{"formula": "bare NiO(100) surface", "case": "ligand transfer O* + SF4 → O-SF3* + F*, which hands F to a top Ni atom (originally bonded to 5 O), 1.38 nm² supercell", "xc": "r2SCAN+rVV10", "length of the new F-Ni bond in the product [Å]": 2.05, "length of the new S-O bond in the product [Å]": 1.53}